compound & system & method & remark & O 1s binding energy shift without final-state effects, relative to the O average in the defect-free film [eV] & O 1s binding energy shift without final-state effects, relative to the same atom in the absence of the defect [eV] \\
\hline
amorphous ternary oxide containing indium and gallium in a mole ratio of 1 to 2 & O atom (bonded to 2 In and 2 Ga; to 2 In and 1 Ga without the defect; 3.27 Å from the defect) at interstitial H (charge -1; as H on metal; nearest metals Ga at 1.7 Å, In at 1.9 Å, Ga at 3.0 Å, Ga at 3.3 Å and In at 3.3 Å) & r²SCAN & not checked against measurements; a learned potential made the glass; usually not the lowest form at this charge; without the cell's charged background, about 0.2 eV higher per unit of positive charge; with the core hole its sign may differ & -0.12 & -0.39 \\
amorphous In-Ga-Zn oxide (In:Ga:Zn = 3:2:1) & O atom (bonded to 2 In and 2 Ga; to 1 In and 2 Ga without the defect; 2.55 Å from the defect) at an O vacancy (charge 0; the missing O was bonded to 2 In and 2 Ga; nearest metals Ga at 1.7 Å, Ga at 1.8 Å, In at 2.0 Å, In at 2.4 Å and In at 3.5 Å) & r²SCAN & not checked against measurements; a learned potential made the glass; includes a lasting rearrangement of the glass; with the core hole its sign may differ & 0.64 & 0.50 \\
amorphous In-Ga-Zn-O (In:Ga:Zn = 1:4:1) & O atom (bonded to 1 Ga and 2 Zn; 3.31 Å from the defect) at an O vacancy (charge 0; the missing O was bonded to 3 Ga and 1 Zn; nearest metals Ga at 1.4 Å, Ga at 1.8 Å, Ga at 2.4 Å, Zn at 2.5 Å and Ga at 3.7 Å) & r²SCAN & not checked against measurements; a learned potential made the glass; with the core hole its sign may differ & -0.84 & 0.00 \\
amorphous Ga2O3 & O atom (bonded to 3 Ga; 2.09 Å from the defect) at an O vacancy (charge +2; the missing O was bonded to 3 Ga; nearest metals Ga at 1.4 Å, Ga at 2.0 Å, Ga at 2.3 Å, Ga at 2.7 Å and Ga at 3.3 Å) & r²SCAN & not checked against measurements; a learned potential made the glass; without the cell's charged background, about 0.2 eV higher per unit of positive charge; with the core hole its sign may differ & -0.13 & 0.67 \\
amorphous In-Ga-Zn-O (In:Ga:Zn = 1:2:1) & O atom (bonded to 3 In and 1 Zn; 3.48 Å from the defect) at an O vacancy (charge +2; the missing O was bonded to 1 In and 2 Zn; nearest metals Zn at 2.0 Å, In at 2.0 Å, Zn at 2.1 Å, Ga at 3.5 Å and In at 3.7 Å) & r²SCAN & not checked against measurements; a learned potential made the glass; includes a lasting rearrangement of the glass; without the cell's charged background, about 0.2 eV higher per unit of positive charge; with the core hole its sign may differ & 0.23 & -0.06 \\
amorphous In-Ga-Zn oxide (In:Ga:Zn = 2:3:1) & O atom (bonded to 2 In and 2 Ga; 3.97 Å from the defect) at interstitial H (charge -1; as H on metal; nearest metals Zn at 1.7 Å, Zn at 2.0 Å, In at 2.4 Å, In at 2.8 Å and Ga at 3.6 Å) & r²SCAN & not checked against measurements; a learned potential made the glass; usually not the lowest form at this charge; includes a lasting rearrangement of the glass; without the cell's charged background, about 0.2 eV higher per unit of positive charge; with the core hole its sign may differ & 0.17 & 0.00 \\
amorphous ternary oxide containing gallium and zinc in a mole ratio of 2 to 1 & O atom (bonded to 2 Ga and 1 Zn; 3.76 Å from the defect) at an O vacancy holding two H (charge 0; as two H on metals; the missing O was bonded to 2 Ga and 2 Zn; nearest metals Ga at 2.2 Å, Ga at 2.4 Å, Zn at 2.5 Å, Zn at 2.6 Å and Ga at 3.6 Å) & r²SCAN & not checked against measurements; a learned potential made the glass; with the core hole its sign may differ & -0.39 & -0.20 \\
amorphous In-Ga oxide (In:Ga = 3:1) & O atom (bonded to 3 In and 1 Ga; 3.09 Å from the defect) at an O vacancy with one H 3.6 Å away (charge -1; as H on metal; the missing O was bonded to 3 In and 1 Ga; the metals nearest to the vacant site are Ga at 1.3 Å, In at 1.7 Å, In at 2.6 Å, In at 2.6 Å and In at 3.7 Å) & r²SCAN & not checked against measurements; a learned potential made the glass; metals trap two of the electrons, and in HSE06 such forms are almost never as stable as charge +1; without the cell's charged background, about 0.2 eV higher per unit of positive charge; with the core hole its sign may differ & 0.60 & 0.06 \\
amorphous ternary oxide containing indium and gallium in a mole ratio of 2 to 1 & O atom (bonded to 1 In and 2 Ga; 3.20 Å from the defect) at an O vacancy holding one H (charge -1; as H on metal; the missing O was bonded to 1 In and 2 Ga; nearest metals In at 1.5 Å, Ga at 2.1 Å, Ga at 2.1 Å, In at 3.2 Å and Ga at 3.4 Å) & r²SCAN & not checked against measurements; a learned potential made the glass; the structure isn't a minimum in HSE06; it may ionize in a larger cell; metals trap two of the electrons, and in HSE06 such forms are almost never as stable as charge +1; without the cell's charged background, about 0.2 eV higher per unit of positive charge; with the core hole its sign may differ & -0.36 & 0.15 \\
amorphous ternary oxide containing indium and zinc in a mole ratio of 5 to 1 & O atom (bonded to 3 In and 1 Zn; 3.01 Å from the defect) at interstitial H (charge -1; as a hydroxyl; nearest metals In at 2.6 Å, In at 3.0 Å, In at 3.0 Å, In at 3.3 Å and In at 3.3 Å) & r²SCAN & not checked against measurements; a learned potential made the glass; the structure isn't a minimum in HSE06; it may ionize in a larger cell; metals trap two of the electrons, and in HSE06 such forms are almost never as stable as charge +1; includes a lasting rearrangement of the glass; without the cell's charged background, about 0.2 eV higher per unit of positive charge; with the core hole its sign may differ & 0.09 & 0.15 \\
amorphous Ga-Zn oxide (Ga:Zn = 1:5) & O atom (bonded to 3 Zn; to 4 Zn without the defect; 3.25 Å from the defect) at interstitial H (charge +1; as a hydroxyl; nearest metals Zn at 2.4 Å, Zn at 2.5 Å, Zn at 2.6 Å, Zn at 2.6 Å and Ga at 2.8 Å) & r²SCAN & not checked against measurements; a learned potential made the glass; without the cell's charged background, about 0.2 eV higher per unit of positive charge; with the core hole its sign may differ & -0.89 & -0.44 \\
amorphous ternary oxide containing indium and gallium in a mole ratio of 1 to 1 & O atom (bonded to 2 In and 1 Ga; 3.29 Å from the defect) at an O vacancy holding one H (charge +1; as H on metal; the missing O was bonded to 3 In and 1 Ga; nearest metals Ga at 1.9 Å, In at 2.3 Å, In at 2.6 Å, In at 2.7 Å and Ga at 3.6 Å) & r²SCAN & not checked against measurements; a learned potential made the glass; without the cell's charged background, about 0.2 eV higher per unit of positive charge; with the core hole its sign may differ & -0.08 & 0.16 \\
amorphous In-Ga-Zn-O (In:Ga:Zn = 2:1:3) & O atom (bonded to 1 In, 2 Ga and 1 Zn; 3.51 Å from the defect) at interstitial H (charge +1; as a hydroxyl; nearest metals Zn at 2.3 Å, Ga at 2.5 Å, Ga at 2.6 Å, In at 2.6 Å and In at 2.9 Å) & r²SCAN & not checked against measurements; a learned potential made the glass; without the cell's charged background, about 0.2 eV higher per unit of positive charge; with the core hole its sign may differ & 0.37 & 0.07 \\
amorphous In-Zn oxide (In:Zn = 1:3) & O atom (bonded to 2 In and 2 Zn; 3.37 Å from the defect) at an O vacancy (charge +2; the missing O was bonded to 1 In and 3 Zn; nearest metals Zn at 2.1 Å, Zn at 2.1 Å, In at 2.5 Å, Zn at 2.8 Å and In at 3.3 Å) & r²SCAN & not checked against measurements; a learned potential made the glass; without the cell's charged background, about 0.2 eV higher per unit of positive charge; with the core hole its sign may differ & 0.19 & 0.02 \\
amorphous In-Zn oxide (In:Zn = 2:1) & O atom (bonded to 4 In; 3.99 Å from the defect) at interstitial H (charge -1; as H on metal; nearest metals In at 1.8 Å, In at 1.9 Å, Zn at 2.6 Å, In at 3.2 Å and Zn at 3.5 Å) & r²SCAN & not checked against measurements; a learned potential made the glass; usually not the lowest form at this charge; without the cell's charged background, about 0.2 eV higher per unit of positive charge; with the core hole its sign may differ & 0.26 & -0.08 \\
amorphous In-Ga-Zn-O (In:Ga:Zn = 3:1:1) & O atom (bonded to 2 Ga and 1 Zn; 3.63 Å from the defect) at interstitial H (charge -1; as a hydroxyl; nearest metals In at 2.3 Å, Zn at 2.3 Å, Zn at 2.6 Å, In at 2.7 Å and In at 2.8 Å) & r²SCAN & not checked against measurements; a learned potential made the glass; it may ionize in a larger cell; metals trap two of the electrons, and in HSE06 such forms are almost never as stable as charge +1; without the cell's charged background, about 0.2 eV higher per unit of positive charge; with the core hole its sign may differ & -0.76 & -0.54 \\
amorphous In-Ga-Zn-O (In:Ga:Zn = 2:1:1) & O atom (bonded to 2 In and 1 Zn; 3.06 Å from the defect) at an O vacancy with one H 3.4 Å away (charge -1; as H on metal; the missing O was bonded to 3 In and 1 Zn; the metals nearest to the vacant site are Ga at 1.6 Å, In at 1.7 Å, In at 2.4 Å, Zn at 3.0 Å and In at 3.6 Å) & r²SCAN & not checked against measurements; a learned potential made the glass; metals trap two of the electrons, and in HSE06 such forms are almost never as stable as charge +1; without the cell's charged background, about 0.2 eV higher per unit of positive charge; with the core hole its sign may differ & -0.91 & -0.57 \\
low-density non-crystalline InGaZnO$_{4}$ (mass density 4.75 g/cm³) & O atom (of a hydroxyl; neighbours Ga at 1.88 Å (which has 4 O), In at 2.14 Å (4 O); H at 0.967 Å; 0.97 Å from the defect) at two interstitial H from a split H2 (charge 0; as one H on metal and a hydroxyl; the metals nearest to either H are Zn at 1.9 Å, In at 1.9 Å, Ga at 2.4 Å, In at 2.5 Å and Zn at 3.2 Å) & r²SCAN & not checked against measurements; a learned potential made the glass; with the core hole its sign may differ & 1.83 & 2.61 \\
amorphous ternary oxide containing gallium and zinc in a mole ratio of 1 to 2 & O atom (bonded to 2 Ga and 1 Zn; to 2 Ga and 2 Zn without the defect; 3.12 Å from the defect) at interstitial H (charge -1; as H on metal; nearest metals Ga at 1.5 Å, Ga at 2.6 Å, Zn at 2.9 Å, Zn at 3.0 Å and Ga at 3.1 Å) & r²SCAN & not checked against measurements; a learned potential made the glass; usually not the lowest form at this charge; includes a lasting rearrangement of the glass; without the cell's charged background, about 0.2 eV higher per unit of positive charge; with the core hole its sign may differ & 0.03 & -0.47 \\
amorphous In-Ga-Zn-O (In:Ga:Zn = 5:1:6) & O atom (bonded to 1 In and 3 Zn; 3.14 Å from the defect) (the lower in shift of 2 such) at an O vacancy (charge 0; the missing O was bonded to 1 In, 1 Ga and 2 Zn; nearest metals Ga at 1.4 Å, Zn at 1.6 Å, Zn at 1.7 Å, In at 2.7 Å and Zn at 3.3 Å) & r²SCAN & not checked against measurements; a learned potential made the glass; with the core hole its sign may differ & 0.15 & 0.03 \\
amorphous In-Ga-Zn-O (In:Ga:Zn = 1:1:2) & O atom (bonded to 1 In, 1 Ga and 1 Zn; 3.91 Å from the defect) at an O vacancy with one H 4.8 Å away (charge -1; as H on metal; the missing O was bonded to 1 In and 2 Zn; the metals nearest to the vacant site are In at 1.4 Å, Zn at 2.0 Å, Zn at 2.5 Å, Zn at 3.1 Å and Zn at 3.3 Å) & r²SCAN & not checked against measurements; a learned potential made the glass; metals trap two of the electrons, and in HSE06 such forms are almost never as stable as charge +1; without the cell's charged background, about 0.2 eV higher per unit of positive charge; with the core hole its sign may differ & 0.05 & -0.04 \\
amorphous In-Ga-Zn-O (In:Ga:Zn = 4:1:1) & O atom (bonded to 2 In and 2 Ga; 2.88 Å from the defect) at interstitial H (charge +1; as a hydroxyl; nearest metals In at 2.5 Å, In at 2.6 Å, In at 2.6 Å, In at 2.7 Å and Ga at 2.8 Å) & r²SCAN & not checked against measurements; a learned potential made the glass; without the cell's charged background, about 0.2 eV higher per unit of positive charge; with the core hole its sign may differ & 0.39 & -0.01 \\
amorphous Ga-Zn oxide (Ga:Zn = 5:1) & O atom (bonded to 2 Ga and 1 Zn; 2.24 Å from the defect) at interstitial H (charge +1; as a hydroxyl; nearest metals Ga at 2.3 Å, Zn at 2.3 Å, Ga at 2.6 Å, Ga at 2.7 Å and Ga at 2.8 Å) & r²SCAN & not checked against measurements; a learned potential made the glass; includes a lasting rearrangement of the glass; without the cell's charged background, about 0.2 eV higher per unit of positive charge; with the core hole its sign may differ & -0.32 & -0.09 \\
amorphous ternary oxide containing indium and zinc in a mole ratio of 1 to 2 & O atom (bonded to 1 In and 3 Zn; 1.57 Å from the defect) at an O vacancy (charge +2; the missing O was bonded to 2 In and 2 Zn; nearest metals Zn at 1.7 Å, In at 2.2 Å, In at 2.3 Å, Zn at 2.9 Å and Zn at 3.2 Å) & r²SCAN & not checked against measurements; a learned potential made the glass; without the cell's charged background, about 0.2 eV higher per unit of positive charge; with the core hole its sign may differ & 0.11 & 0.07 \\